Simulation summary

compound, space group, case, theory, ionization potential [eV]
PbI2, P3m1, "atomically thin sheet, thickness of 2 layers", LDA, 6.47
(110) BaSrCdPBi surface, Cmc2_1, 13.3 Å thick film, LDA, 2.98